Simulation summary

Q: What does rev-vdW-DF2 give for SiMe3(NMe2) adsorbed on bare θ-TaN(0001), ending in Ta (intact molecule, surface coverage 1.12 nm^-2) (remark: the surface is metastable, as it has a lower form; at best metastable, as a reacted form is lower in r2SCAN+rVV10)?
A: The length of the shortest adsorbate-to-surface N-Ta bond is 2.48 Å.